Simulation summary

According to LDA, In₂TeSe (P-6m2) (P-6m2 ordering, 33% unlike pairs) has a calculated band gap of 0.00 eV. At the DSH level, MgSbTe₂I (C2/m) shows a calculated band gap of 1.84 eV. At the HSE06 level, CdCu₂SiTe₄ (Ama2) (under +6.75% shear between [100] and [010]) shows a calculated band gap of 1.19 eV. According to r2SCAN, Pt₄WMo (C2/m) (biaxially strained by -1.6% in the (100) plane) has a calculated band gap of 0.00 eV. At the HSE06@PBE level, Hf₂PbBaO₆ (Pmm2) (under +6.75% shear between [001] and [010]) shows a calculated band gap of 4.95 eV. At the HSE06 level, RhCu6Pt (P-6m2) shows a calculated band gap of 0.00 eV. According to M11-L, Al₅AgIrY (C2/m) (+2% strain applied along the [010] axis) has a calculated band gap of 0.00 eV. According to optB88-vdW, C₅H₄N₂O₃S₂ (P-1) (at a pressure of 0.5 GPa) has a calculated band gap of 2.06 eV. According to LDA, potassium cyanide (Cc) (at a pressure of 1.5 GPa) has a calculated band gap of 4.35 eV. At the r2SCAN level, Al₄In₂P₃Sb₃ (P3m1) (biaxially strained by -1% in the (0001) plane) (remark: doubtful: the gap is so narrow that the bands may be crossed or inverted) shows a calculated band gap of 0.03 eV. At the BEEF-vdW level, HgZnMg₂Se₄ (Cm) shows a calculated band gap of 0.99 eV. According to PBEsol, La2InO2 (I4/mmm) (-1.6% biaxial strain in the (001) plane) has a calculated band gap of 0.00 eV. At the HISS level, Fe₄Si₃Ge₅ (C2) shows a calculated band gap of 0.92 eV. According to r2SCAN, Ga₃Hf₂ (P-1) has a calculated band gap of 0.00 eV. According to HSE06+D3(BJ), Sb2Si3S9 (P63/m) has a calculated band gap of 2.86 eV. At the PBEsol level, Zn₃HgSSe₃ (Cm) (+2.4% biaxial strain parallel to (001), zero out-of-plane strain) shows a calculated band gap of 0.43 eV. According to HSE06, MoTaSnS₆ (P3m1) has a calculated band gap of 0.00 eV. According to LDA, TlHf₂C MAX phase (-1.5% strain applied along the [0001] axis) has a calculated band gap of 0.00 eV. At the PBEsol level, TiNi5 (C2/m) shows a calculated band gap of 0.00 eV. At the HSE06 level, ST12 elemental silicon shows a calculated band gap of 1.71 eV. Experimentally, Si (cubic, Fd-3m) has a band gap of 1.12 eV (298 K). According to LDA, Nb₂Ca₃O₈ (R-3m) has a calculated band gap of 4.06 eV. At the BLYP level, SnIrTiLi (F-43m) shows a calculated band gap of 0.96 eV. At the HSE06 level, MoW₅N₆ (P3m1) shows a calculated band gap of 0.00 eV. According to HSE06+D3(BJ), Pt₃V₂S₄Se₆ (P3m1) (biaxially strained by -1.5% in the (0001) plane) has a calculated band gap of 0.00 eV. At the HSE06 level, Mo₂TaHfGe₂ (P4mm) shows a calculated band gap of 0.00 eV. According to optB86b-vdW, C18H10Cl2N2O4 (P21/c) (at 3 GPa) has a calculated band gap of 0.00 eV. According to PBEsol, Tl₂AgMnTe₄ (I-42m) has a calculated band gap of 0.00 eV. According to HSE06+D3(BJ), AgSb₂Cl₁₂ (P-1) has a calculated band gap of 0.00 eV. According to AM05, ZnGaRu₄Sc₂ (P4/mmm) has a calculated band gap of 0.00 eV. At the GW (G0W0 from HSE06) level, I₂Br (C2) (remark: doubtful: the step to a band edge, which was taken from another method's bands, may not hold here) shows a calculated band gap of 2.89 eV. According to optB88-vdW, C₁₀H₂I₂O₂S₂ (P2₁/c) (at a pressure of 1.5 GPa) has a calculated band gap of 0.72 eV. According to HSE06, InAlGa₄Sc₂O₁₂ (C2) (+2% [100] uniaxial strain, lateral dimensions fixed) has a calculated band gap of 4.38 eV.